DFT results

* decomposition of Mo(OH)Cl4* into MoOCl4* and H* over the Mo/Si-terminated (110) facet of MoSi2 in its tetragonal phase: r2SCAN+rVV10//rev-vdW-DF2 (remark: the same calculation in rev-vdW-DF2 missed its lab check) activation barrier relative to the adsorbed reactant 1.57 eV
* transition state of the gas-phase reaction MoOCl4 + Si(OCH3)(OSiH3)3 → MoO(OSi(OSiH3)3)Cl3 + CH3Cl, singlet path; second reactant: a molecular model of a methoxy group; surface modeled: silica: ωB97X-D3(BJ) r(C–Cl) for the bond being formed 2.54 Å, Mayer bond order of the forming C-Cl bond 0.40
* cubic Mo3Al [Pm-3n, #223], free-standing (100) nanofilm (thickness 0.68 nm), 5 atomic layers, both faces Al/Mo-terminated, 300 K, current along the less conductive in-plane <100> axis: PBEsol + non-self-consistent spin-orbit coupling on rescaled r2SCAN geometries (remark: not checked against measurements; functionals differ widely on its moments) ballistic conductance per unit width at E − E_F = -0.2 eV 6.06 G₀/nm, ballistic conductance per unit width at E − E_F = -0.1 eV 5.61 G₀/nm, ballistic conductance per unit width at E − E_F = +0.1 eV 5.40 G₀/nm, ballistic conductance per unit width at E − E_F = +0.2 eV 5.54 G₀/nm
* bare W(110) slab, MoOCl4 adsorbed on a full inhibitor layer of 3-hexyne (bound by hexyne → C6H9* + ½ H2; 3.4 per nm²), 1.48 nm² cell: transition-state theory on optB88-vdW//r2SCAN+rVV10 (remark: not checked against measurements; each molecule is taken to wait as the bound ion; the adsorbed precursor is ionized, so this holds only at about one per cell; with estimated vibrations) Arrhenius E_a for molecular desorption at 400 °C 1.50 eV, log10 of the first-order rate constant for molecular desorption in s⁻¹ at 250 °C 2.1, log10 of the first-order rate constant for molecular desorption in s⁻¹ at 400 °C 5.3, log10 of the first-order rate constant for molecular desorption in s⁻¹ at 550 °C 7.4
* bare Cu(111), reaction Hf(NMe2)4 → C8H23HfN4* + H* (by C-H scission; Hf(NMe2)4 = tetrakis(dimethylamido)hafnium) at a full inhibitor layer of ethanol (bound by EtOH → C2H5O* + ½ H2; 4.7 per nm²), less one molecule per cell,, 1.48 nm² cell, gas at 10 Pa: transition-state theory on r2SCAN+rVV10 (remark: not checked against measurements; from a constrained structure, not a true saddle; the inhibitors move aside, over an unknown barrier; with estimated vibrations) log10 of the attempt frequency for reaction from the adsorbed state in s⁻¹ at 250 °C 13.1, log10[k(250 °C)/s⁻¹] for the adsorbed precursor state reacting 0.2
* F-Si(111) surface with each top Si atom singly terminated, etch step (*Si)2SiF2 + HCl(g) → (*Si)SiClF2 + *SiH (HCl breaking the Si-Si back bond; once the site has reacted with 1 F2), 1.15 nm² cell: r2SCAN+rVV10 (remark: an adsorbed atom starts beneath the surface) Δμ_z per cell (TS − initial surface, z pointing out of the surface) -0.08 e Å, partial atomic charge (Hirshfeld) of the reacting Cl in the transition structure -0.06 e, partial atomic charge (Hirshfeld) of the reacting H in the transition structure -0.02 e
* cubic yttrium oxide [Ia-3, #206], vacancy-H pair (v_Y–H_i), charge -2, on the Y site with 6 O at 2.25 to 2.33 Å, atom: Y with 6 O at 2.15 to 2.39 Å, 3.4 Å from the defect: PBEsol ΔSCF on r2SCAN geometries (remark: such values missed their lab check, which had only other elements) yttrium 3d core-electron binding energy minus its value at the same site in the defect-free lattice -0.86 eV, ΔE_B(Y 3d) relative to the perfect-crystal Y site average -0.79 eV
* aqueous conversion of [WO2(C2H4NO2)(OH)(H2O)] (distorted octahedral, singlet, ligand bound by 1 O on N and 1 carbonyl O, protonated at amide N) to [WO2(C2H4NO2)(OH)] (trigonal bipyramidal, singlet, ligand bound by 1 O on N and 1 carbonyl O, protonated at amide N), balanced by liquid water; ligand, in any protonation state: acetohydroxamate: r2SCAN-D4/SMD//B3LYP-D4 with no outer waters (remark: not checked against measurements) standard Gibbs free energy change at 25 °C 10.4 kJ/mol
* Si-Co-Si trilayer termination of clean CoSi2(111), etch step HCl(g) → Cl (on 1 Si) + H (on 1 Co and 1 Si) (HCl breaking its H-Cl bond), 1.10 nm² cell: r2SCAN+rVV10 Cl-H separation at the saddle point (bond broken in the reaction) 1.43 Å, lower limit of the imaginary vibrational frequency at the transition state 405 cm⁻¹
* beta-silicon nitride, Re incorporated on the Si sublattice (Re_Si), net spin 1 μB at charge -4 and 2 μB at charge -5, in a metastable form at charge -4: HISS (remark: one charge is never the lowest (negative U); a lower electronic state was found; an unsure charge correction; such values missed their lab check) vertical optical emission energy, conduction band to defect, charge -4 before capture 1.03 eV, vertical absorption energy for exciting an electron from the defect at charge -5 to the conduction band 2.32 eV, vertical emission energy for radiative hole capture at charge state -5 4.31 eV, vertical photoionization energy for hole emission from charge state -4 5.59 eV
* substitutional Cl at the O site in a-InGaZnO with In:Ga:Zn = 1:2:1, at an O site originally bonded to Ga at 1.85 Å, Zn at 1.94 Å, In at 2.27 Å: HSE06 (relaxed in HSE06) (remark: a learned potential made the glass; not checked against measurements; one site in one model) transition level (+/-) below E_c -0.66 eV
* hafnon (hafnium silicate), P incorporated on the Si sublattice (P_Si), net spin 0 μB at charge -1 and 1 μB at charge -2: HISS (remark: it has rearranged away from the named sites; one charge is never the lowest (negative U); from an extrapolated curve; such values missed their lab check) reorganisation energy λ for q = -2, starting at the q = -1 equilibrium geometry 2.78 eV, Huang–Rhys S of the final charge state -2 after a vertical transition at the geometry of charge state -1 62
* amorphous Ga2O3, O atom (neighbours Ga at 1.97 Å (which has 4 O), Ga at 2.00 Å (5 O), Ga at 2.03 Å (5 O), Ga at 2.24 Å (5 O)), defect-free, quenched sample 2: DFT (r2SCAN) (remark: not checked against measurements; a learned potential made the glass) initial-state contribution to the O 1s binding energy shift from the average over O atoms in the defect-free film 0.60 eV
* an antiparallel bilayer of MoSe2 on WSe2 in AbA CbC stacking, sites lettered from the bottom, anions in capitals, strained to a common lattice, doped by two symmetric gates, carriers at 300 K, atoms held fixed, steps are vacuum above minus below, each extrapolated to the plane midway between the outermost atoms: DFT-LDA (remark: the same calculation in r2SCAN+rVV10 missed its lab check) out-of-plane potential step at hole sheet concentration p_s = 3×10¹³ cm⁻² -90.6 mV, out-of-plane potential step at hole sheet concentration p_s = 1×10¹³ cm⁻² -60.1 mV, out-of-plane potential step at hole sheet concentration p_s = 0.3×10¹³ cm⁻² -47.5 mV, step in electrostatic potential with no mobile charge carriers -41.5 mV, Δφ (0.3×10¹³ electrons/cm²) -51.7 mV, Δφ (1×10¹³ electrons/cm²) -73.3 mV
* zinc-blende indium phosphide [F-43m, #216], indium–phosphorus divacancy (v_In–v_P), charge -1, spin 1/2, about C3v symmetry, nucleus: P with 4 In at 2.56 Å, 6.33 Å from the atom with the most spin, mean of 3 alike: r2SCAN on HSE06 geometries (remark: this charge is never the stable one; the isotropic part lacks core polarization) isotropic hfcc a(³¹P) 18.1 MHz, dipolar ³¹P hyperfine coupling T (A∥ = A_iso + 2T) 2.57 MHz
* 3C-SiC (F-43m) with Sb on 6.25% of the C sites (3.0×10²¹ cm⁻³), periodic array of neutral dopants, at the undoped r2SCAN lattice, no spin-orbit coupling: HSE06 on r2SCAN geometries (remark: not checked against measurements) electron–dopant coupling strength (RMS matrix element × cell volume, Δk = 1.44 Å⁻¹, 0.00 eV from the CB edge) 140 eV Å³
* NiAl [Pm-3m], F trapped at a vacancy of Al, F next to 2 Al, one Ni atom moved from its own site to a site of Al: DFT (r2SCAN) d_min(F-Al) 1.91 Å, F offset from the closest perfect-lattice Ni position (a vacancy) 0.72 Å
* non-crystalline In–Ga–Zn oxide with [In]:[Ga]:[Zn] = 2:1:3, O atom (neighbours Ga at 1.90 Å (which has 4 O), Zn at 2.00 Å (4 O), Zn at 2.10 Å (4 O), In at 2.20 Å (3 O); 3.19 Å from the defect) at an O vacancy (charge +1; the missing O was bonded to 2 In and 2 Zn; nearest metals In at 1.9 Å, Zn at 2.1 Å, In at 2.4 Å, Zn at 2.5 Å and Zn at 3.5 Å): DFT (r2SCAN) (remark: not checked against measurements; a learned potential made the glass; this form is never the stable one in HSE06) ¹⁷O isotropic hyperfine coupling constant -42.4 MHz, ¹⁷O hyperfine principal value (smallest in magnitude) -32.8 MHz, principal ¹⁷O hyperfine coupling constant of intermediate magnitude -33.0 MHz, ¹⁷O hyperfine tensor eigenvalue of greatest magnitude -61.4 MHz
* cubic ruthenium (Ru) [Fm-3m, #225], Ag substituting for Ru at the (111) coherent twin boundary: RPBE on r2SCAN geometries (remark: not checked against measurements; the reference site may not be converged) E_seg at the site nearest the fault plane, negative for binding 0.326 eV, ΔE_seg (most favorable site near the fault, negative = segregation favored) -0.084 eV
* α-PbO2-like TiO2 with 1 Ti → Sr and 1 O vacancy per 16-formula-unit cell, lowest arrangement found, stress-free, space group P1: r2SCAN+rVV10 (remark: not checked against measurements; the α-PbO2-type cell is partly reconstructed; the α-PbO2-type cell's phonons weren't tested) min(a, b, c) 4.559 Å, intermediate unit-cell length 4.941 Å, longest lattice parameter 5.500 Å, volume per formula unit 30.98 Å3, maximum atomic offset with respect to the ideal structure 0.67 Å
* amorphous La2Si2O7, reaction Si-O + H2O → Si-OH + H-O of one molecule with one Si-O bond, at one 1.6 Å bond picked as typical, with the attacked Si bonded to 4 O, and the leaving O to 1 Si and 2 La at angles of 124° and 134° to the bond: rev-vdW-DF2 on r2SCAN+rVV10 geometries (remark: barely checked against measurements; a learned potential made the glass; other bonds change too; probably about 0.2 eV too low, to judge by coupled cluster on molecules; the search is unsure in glasses with a metal; the highest of 3 saddles; a higher saddle may lie on the way) transition-state energy relative to the gas-phase molecule and pristine glass 0.97 eV
* the gas-phase dissociation CCl⁻ → C⁻ + Cl: ωB97M-V//ωB97X-D3(BJ) (remark: not checked against measurements) E_diss at 0 K 4.02 eV
* clean Ru(0001) vs. amorphous HfO2 with 6.7 OH/nm², initial uptake of bis(cyclopentadienyl)dimethylhafnium with no inhibitor, precursor at 10 Pa: transition-state theory on optB88-vdW//r2SCAN+rVV10 (no better than guessing on published processes) (remark: r2SCAN+rVV10 missed its lab check on sticking probabilities; first steps on ideal surfaces, not a film's selectivity; one patch of a glass that a learned potential made; this approach missed its lab check on selectivity; uptake on Ru(0001) may be too high) log10 of the uptake rate ratio of Ru(0001) to HfO2 at 250 °C 2.5, log10 of the uptake rate ratio of Ru(0001) to HfO2 at 350 °C 3.1
* aqueous Ga-As scission with HF2⁻ as the etching species (Ga(OH)2(H2O)-AsH2 cluster for GaAs), 3 further explicit waters, etchant at 1 mol/L, a path on which the metal first binds the new group: ωB97M-V/C-PCM//B3LYP-D4 (remark: this method missed its lab check; in ωB97M-V/SMD it lies below a neighboring minimum, so is no barrier from that side; the vibrations don't confirm a saddle; includes the metal's uptake of water; the metal may hold too few waters) Gibbs energy ΔG of the Ga–As bond-breaking transition state TS3 at 25 °C referenced to infinitely separated reactants 2.8 kJ/mol
* F-43m SiGe host with boron incorporated at 3.7% of the germanium lattice positions (8.7×10²⁰ cm⁻³), ordered alloy, periodic array of neutral dopants, at the undoped r2SCAN lattice, no spin-orbit coupling: LAK on r2SCAN geometries (remark: not checked against measurements) distance of E_F below the VB edge 0.314 eV, conduction band edge energy measured from the Fermi level 1.399 eV
* otherwise clean Si(001)-2x1, the first atom's dimer partner being one As atom, reaction Cl* + H* → HCl(g) (recombinative desorption) at neighbouring atoms of two dimers in one row (Si-Cl and Si-H), 2.36 nm² cell: transition-state theory on rev-vdW-DF2//r2SCAN+rVV10 (remark: r2SCAN+rVV10 missed its lab check on barriers; the saddle may be that of another motion) log10 k (k in s⁻¹) at 400 °C -5.9, log10 k (k in s⁻¹) at 600 °C -1.1, log10 k (k in s⁻¹) at 800 °C 1.9, log10 k (k in s⁻¹) at 1000 °C 3.9
* germanium-I, Al-O pair (Al_Ge–O_i), at the measured lattice, charge -1: DFT (r2SCAN) Bader charge of one Ge atom 2.5 Å from the defect center (lower value of the 2 types at that distance) -0.41 e, q_Bader(Ge) for one atom 2.5 Å from the defect center (higher of 2 distinct values at this distance) 0.59 e, mean Bader charge on 2 Ge atoms at 2.9 Å from the defect centre -0.49 e, mean Bader charge on 4 Ge atoms at 3.7 Å from the defect centre 0.01 e, Bader partial charge q on one germanium atom lying 3.9 Å from the defect center -0.03 e, mean Bader charge on 2 Ge atoms at 4.1 Å from the defect centre 0.02 e
* gas-phase reaction Ir(acac)(chd) → Ir(chd) + acac, acac: acetylacetonato, chd: 1,3-cyclohexadiene: a collision-limit estimate on ωB97M-V//PBE0-D3(BJ) (remark: not checked against measurements) upper limit of log10 k∞ (k∞ in s⁻¹) at 200 °C -33.7, upper limit of log10 k∞ (k∞ in s⁻¹) at 300 °C -24.1, upper limit of log10 k∞ (k∞ in s⁻¹) at 400 °C -17.3
* GaAl7N8 [Cm], interstitial P, an ordered alloy: hybrid DFT (HSE06) (remark: this charge state isn't settled) closest phosphorus–nitrogen distance, charge state +5 1.65 Å, closest phosphorus–nitrogen distance, charge state +3 1.72 Å, closest phosphorus–nitrogen distance, charge state 0 1.62 Å, closest phosphorus–nitrogen distance, charge state -1 1.70 Å
* amorphous Al2O3 with 7.2 OH/nm², MoO2Cl2 adsorbed on a full inhibitor layer of butylamine (bound by BuNH2 + OH* → C4H10N* + H2O; 3.6 per nm²), 1.11 nm² cell, gas at 10 Pa: transition-state theory on optB88-vdW//r2SCAN+rVV10 (remark: not checked against measurements; one patch of a glass that a learned potential made; the slab has a lower form; with estimated vibrations) log10 of the equilibrium fractional coverage of the molecular (non-dissociated) precursor state at 400 °C, ignoring its reactions -6.3
* hydroxylated α-cristobalite SiO2(101) with 4.9 single silanols per nm², reaction O-MoCl2(OH)2* + H2O → O-MoCl(OH)3* + HCl (co-reactant's ligand exchange; following O-H* + MoCl5 → O-MoCl4* + HCl and then O-MoCl4* + H2O → O-MoCl3(OH)* + HCl and then O-MoCl3(OH)* + H2O → O-MoCl2(OH)2* + HCl; the grafted Mo is bonded to one O of the surface), 1.63 nm² cell: r2SCAN+rVV10 ΔZPE_ads before reaction 0.12 eV
* BN [F-43m], As on B's site: hybrid DFT (HSE06) closest arsenic–nitrogen distance, charge state +2 1.73 Å, displacement of As from the lattice site in charge state +2 0.00 Å, closest arsenic–nitrogen distance, charge state +1 1.77 Å, displacement of As from the lattice site in charge state +1 0.21 Å, closest arsenic–nitrogen distance, charge state 0 1.80 Å, displacement of As from the lattice site in charge state 0 0.36 Å